{"compound": "Cl4 Mn1", "space_group": "P2/c", "method": "HSE06", "largest absolute integrated magnetization in any Mn atomic sphere [μ_B]": 3.07}